Calculated properties

With r2SCAN+rVV10, we obtain for tetragonal BaScSi(001) [P4/nmm, no. 129] a work function φ of 2.59 eV.